Simulation summary

* freestanding (011)-oriented HfO2 thin film 8 cation layers thick, cut from the ferroelectric orthorhombic Pca2_1 phase, polar c axis, OH⁻ groups added to the positive face and H⁺ ions to the negative face, 2 of each per 37 Å² surface cell: PBEsol on r2SCAN+rVV10 geometries (remark: not checked against measurements; includes the effect of the field from its faces' net charge; the bare film is only metastable; it may have no barrier to the lower form; only metastable) E(products) − E(reactants) per pair of charges put on the faces when the bare slab takes up H2O -1.650 eV